Calculated properties

Formula	Case	Method	Remark	Migration energy at -1% strain under uniaxial stress along [100], most favorable orientation [eV]
hexagonal lanthanum sesquioxide	Pd_i diffusion, path: the lowest for long-range travel within one plane, charge 0	r2SCAN meta-GGA	a rival form or path lies close; it may have changed its form; not checked against measurements	0.185